Calculated properties

dissociation of adsorbed HN(CH3)2 into N(CH3)2* and H* on Al-terminated Ni2Al3(10-11) was studied in r²SCAN+rVV10//rev-vdW-DF2 (remark: the same calculation in rev-vdW-DF2 missed its lab check), where its Ea from the adsorbed reactant equals 0.91 eV and its saddle-point energy with respect to the gaseous reactant equals -0.52 eV.

Within optB88-vdW//rev-vdW-DF2, RuF4* dissociation into RuF3* and F* on Al-terminated RuAl(100) with 7.4 preadsorbed C atoms per nm² (1.07 nm² of surface per periodic cell) (remark: the same calculation in rev-vdW-DF2 missed its lab check on clean surfaces' barriers; the surface itself rearranges; the layer rearranges into a lower form than its reference; the layer has a lower arrangement that the search missed; counts from the reactant's rearranged layer; the search may have missed a lower arrangement of the layer; further bonds break past the saddle) is found to have an Ea from the adsorbed reactant of 0.33 eV.